r2SCAN with HSE06's shift gives a-Al0.46Ba0.2Mg0.19Si0.15O1.073N0.204 (remark: a learned potential made the glass) a calculated Tauc gap of 4.60 eV and a refractive index at 633 nm of 1.753.
r2SCAN with HSE06's shift predicts that a-Al0.56Mg0.35B0.09O1.172N0.102 (remark: a learned potential made the glass) has a calculated Tauc gap of 4.84 eV and a refractive index at 633 nm of 1.681.
r2SCAN with HSE06's shift predicts that amorphous 5.3Ta2O5–94.7TeO2 (mol%) (remark: a learned potential made the glass) has a calculated Tauc gap of 3.67 eV and a refractive index at 633 nm of 2.221.
r2SCAN with HSE06's shift gives amorphous 62.9HfO2–14.3Al2O3–22.9SiO2 (mol%) (remark: a learned potential made the glass) a calculated Tauc gap of 5.79 eV and a refractive index at 633 nm of 1.890.
r2SCAN with HSE06's shift gives amorphous 91SiO2–9ZrO2 (mol%) (remark: a learned potential made the glass) a calculated Tauc gap of 6.05 eV and a refractive index at 633 nm of 1.514.
r2SCAN with HSE06's shift gives amorphous Hf44Ti30Nb26 oxide (remark: a learned potential made the glass) a calculated Tauc gap of 4.21 eV and a refractive index at 633 nm of 2.193.
r2SCAN with HSE06's shift predicts that a-Si0.78Mg0.22O0.835N0.63 (remark: a learned potential made the glass) has a calculated Tauc gap of 5.29 eV and a refractive index at 633 nm of 1.773.
r2SCAN with HSE06's shift gives amorphous 44.3SiO2–42HfO2–13.6Al2O3 (mol%) (remark: a learned potential made the glass) a calculated Tauc gap of 6.06 eV and a refractive index at 633 nm of 1.727.
r2SCAN with HSE06's shift gives amorphous 33.3Ta2O5–57.3SiO2–9.3TiO2 (mol%) (remark: a learned potential made the glass) a calculated Tauc gap of 4.78 eV and a refractive index at 633 nm of 1.850.
r2SCAN with HSE06's shift gives amorphous 72.4Al2O3–27.6SiO2 (mol%) (remark: a learned potential made the glass) a calculated Tauc gap of 5.77 eV and a refractive index at 633 nm of 1.641.
r2SCAN with HSE06's shift predicts that amorphous 27GeO2–23SiO2–50TeO2 (mol%) (remark: a learned potential made the glass) has a calculated Tauc gap of 3.89 eV and a refractive index at 633 nm of 1.920.
r2SCAN with HSE06's shift gives amorphous 57Bi2O3–25Nb2O5–13Ga2O3–5Al2O3 (mol%) (remark: a learned potential made the glass) a calculated Tauc gap of 3.59 eV and a refractive index at 633 nm of 2.199.
r2SCAN with HSE06's shift predicts that amorphous La65Hf35 oxynitride with 9% N (remark: a learned potential made the glass) has a calculated Tauc gap of 3.96 eV and a refractive index at 633 nm of 2.136.
r2SCAN with HSE06's shift gives amorphous 33.3Ta2O5–49.3ZrO2–17.3WO3 (mol%) (remark: a learned potential made the glass) a calculated Tauc gap of 4.35 eV and a refractive index at 633 nm of 2.124.
r2SCAN with HSE06's shift gives amorphous Ba39Bi38La23 oxide (remark: a learned potential made the glass) a calculated Tauc gap of 3.31 eV and a refractive index at 633 nm of 2.058.
r2SCAN with HSE06's shift gives amorphous In69Sn19W7Mg5 oxide (remark: a learned potential made the glass) a calculated Tauc gap of 2.65 eV and a refractive index at 633 nm of 2.088.
r2SCAN with HSE06's shift gives amorphous 46ZrO2–27HfO2–27TiO2 (mol%) (remark: a learned potential made the glass) a calculated Tauc gap of 4.54 eV and a refractive index at 633 nm of 2.201.
r2SCAN with HSE06's shift predicts that amorphous 64Al2O3–28La2O3–8Nb2O5 (mol%) (remark: a learned potential made the glass) has a calculated Tauc gap of 4.71 eV and a refractive index at 633 nm of 1.846.
r2SCAN with HSE06's shift predicts that amorphous 68.4SiO2–21.1B2O3–10.5P2O5 (mol%) (remark: a learned potential made the glass) has a calculated Tauc gap of 8.12 eV and a refractive index at 633 nm of 1.467.
r2SCAN with HSE06's shift predicts that amorphous 62.4SiO2–30.1GeO2–7.5Li2O (mol%) (remark: a learned potential made the glass) has a calculated Tauc gap of 5.06 eV and a refractive index at 633 nm of 1.552.
r2SCAN with HSE06's shift gives amorphous La32Zr29Al27Hf12 oxide (remark: a learned potential made the glass) a calculated Tauc gap of 5.51 eV and a refractive index at 633 nm of 2.000.
r2SCAN with HSE06's shift predicts that amorphous Al42B42Si16 oxide (remark: a learned potential made the glass) has a calculated Tauc gap of 6.78 eV and a refractive index at 633 nm of 1.532.
r2SCAN with HSE06's shift predicts that a-Si0.66Mg0.22B0.12O0.807N0.609 (remark: a learned potential made the glass) has a calculated Tauc gap of 5.39 eV and a refractive index at 633 nm of 1.754.
r2SCAN with HSE06's shift gives amorphous Si46Ba22Al16Zr16 oxide (remark: a learned potential made the glass) a calculated Tauc gap of 5.83 eV and a refractive index at 633 nm of 1.683.